First-principles data

According to PBE0-D3(BJ), gaseous SnCl(OH)3 has a Sn-L bond length (L bound through Cl) of 2.307 angstrom, a Sn-L bond length (L bound through O) of 1.935 angstrom, an IAO charge on the central Sn of 1.75 e and a net atomic charge of the central tin atom by Bader partitioning of 2.38 e.

According to ωB97X-D3(BJ), a reaction intermediate of SnCl2 + BH3 → SnHCl + BH2Cl (ligand exchange, gas phase) (spin singlet, original and newly formed bonds coexisting) has a d(Sn–Cl) for the bond broken by the reaction of 2.51 angstrom, a Mayer bond order (MBO) of the Sn–Cl bond cleaved during the reaction of 0.56, a d(B–H) for the bond broken by the reaction of 1.29 angstrom, a Mayer bond order (MBO) of the B–H bond cleaved during the reaction of 0.63, a r(Sn–H) for the bond made in the reaction of 2.02 angstrom and a MBO of the Sn–H bond that forms in the reaction of 0.33.

At the ωB97X-D3(BJ) level, the pre-reaction complex of the gas-phase protolysis SnCl2 + CH3OH → Sn(CH3O)Cl + HCl (calculated as a singlet) shows a d(Sn–Cl) for the bond broken by the reaction of 2.41 angstrom, a Mayer bond order (MBO) of the Sn–Cl bond cleaved during the reaction of 0.86, a d(H–O) for the bond broken by the reaction of 0.97 angstrom, a Mayer bond order (MBO) of the H–O bond cleaved during the reaction of 0.93, a r(Sn–O) for the bond made in the reaction of 2.35 angstrom and a MBO of the Sn–O bond that forms in the reaction of 0.29.

At the ωB97X-D3(BJ) level, gaseous SnCl2(NMe2)2⁻ (doublet, anion of: dichlorobis(dimethylamido)tin) shows a Sn–Cl distance (center to ligand) of 2.554 angstrom, a Sn–N distance (center to ligand) of 2.051 angstrom, a chlorine–tin–chlorine angle of 158 degrees, a smallest ∠(Cl–Sn–N) of 94 degrees, a max. bond angle Cl-Sn-N of 100 degrees and a nitrogen–tin–nitrogen angle of 98 degrees.